DFT results

According to LDA, Cr$_{3}$Zn$_{3}$O$_{8}$ (space group R$\bar{3}$m) (spins 120° order) (remark: doubtful: the smearing may have much effect on the result) has an energy relative to the parallel start of 15.85 meV per Cr atom.

At the WC level, CrTe$_{2}$ (space group C2/m) (spins up-up-down) (remark: doubtful) shows an energy relative to the parallel start of 44.95 meV per Cr atom.

According to r2SCAN, Sc2CrAuC (space group Cmmm) (spins up-up-down) (remark: doubtful) has an energy relative to the parallel start of 21.52 meV per Cr atom.

At the LDA level, Cr$_{2}$Al (space group P$\bar{3}$m1) (spins 120° spiral) (remark: doubtful: it includes the strain energy of another functional's geometry) shows an energy relative to the parallel start of -0.016 meV per Cr atom.

At the PBEsol level, CrRh$_{2}$Se$_{4}$ (space group C2/m) (spins up-up-down) (remark: doubtful) shows an energy relative to the parallel start of -48.95 meV per Cr atom.

At the PBEsol+U level, CrAlF$_{6}$ (space group P4/mmm) (spins up-up-down) (remark: doubtful) shows an energy relative to the parallel start of -16.89 meV per Cr atom.

According to AM05, PdCrO$_{4}$ (space group Cmmm) (spins up-up-down) (remark: doubtful: it includes the strain energy of another functional's geometry) has an energy relative to the parallel start of 9.836 meV per Cr atom.

According to AM05, Ta$_{4}$Cr$_{3}$C$_{7}$ (space group R3) (spins up-up-down) (remark: doubtful: it includes the strain energy of another functional's geometry) has an energy relative to the parallel start of 9.089 meV per Cr atom.

At the LDA level, CrRhAs (space group P-62m) (spins 120° order) (remark: doubtful) shows an energy relative to the parallel start of -77.51 meV per Cr atom.

At the HSE06 level, Sr2CuCrO3S (space group Pmmn) (spins 90° spiral) (remark: doubtful: the k-mesh, or the interpolation on it, may be too coarse) shows an energy relative to the parallel start of -49.12 meV per Cr atom.